DFT results

adsorbed Al(C2H5)3Cl on Al-terminated Al3Ta(110); rev-vdW-DF2 (remark: this method missed its lab check); formation energy (reference phases: Al(s), CH4(g), HCl(g), H2(g)) 1.66 eV
RhCl adsorbed on Rh(111) precovered with 7.9 O per nm², 1.01 nm² cell; rev-vdW-DF2 (remark: this method missed its lab check on clean surfaces; the layer rearranges into a higher form than its reference, and a lower one may exist; the search may have missed a lower arrangement of the layer); formation energy E_f with respect to solid rhodium and gaseous HCl and H2 0.98 eV; coverage-induced change in adsorption energy from the clean surface (positive if weaker) 0.74 eV